Calculated properties

crystal	case	functional	result
gaseous SnCl2(OH)⁺	singlet, cation of: dichloro(hydroxo)tin	ωB97X-D3(BJ)	zero-point vibrational energy (ZPVE) 0.439 eV; smallest harmonic wavenumber 103 1/cm; highest ν_harm 3803 1/cm
gaseous SiHClBr	name: bromochlorosilyl radical	ωB97X-D3(BJ)	zero-point vibrational energy (ZPVE) 0.296 eV
gaseous PtMe3	name: trimethylplatinum	ωB97X-D3(BJ)	zero-point vibrational energy (ZPVE) 2.929 eV
gaseous BBr2(SH)⁺	doublet, cation of: dibromo(sulfanyl)borane	ωB97X-D3(BJ)	zero-point vibrational energy (ZPVE) 0.395 eV; smallest harmonic wavenumber 132 1/cm; highest ν_harm 2678 1/cm
gaseous GeH3(OH)	name: hydroxygermane	ωB97X-D3(BJ)	zero-point vibrational energy (ZPVE) 1.009 eV; smallest harmonic wavenumber 185 1/cm; highest ν_harm 3911 1/cm
gaseous YH(OEt)2	name: diethoxohydridoyttrium	ωB97X-D3(BJ)	zero-point vibrational energy (ZPVE) 3.927 eV
gaseous MoHCl4⁺	triplet, rearranged, cation of: tetrachlorohydridomolybdenum	ωB97X-D3(BJ)	zero-point vibrational energy (ZPVE) 0.362 eV; smallest harmonic wavenumber 50 1/cm; highest ν_harm 2873 1/cm
gaseous MoO2(OiPr)	name: isopropoxodioxomolybdenum	ωB97X-D3(BJ)	zero-point vibrational energy (ZPVE) 2.857 eV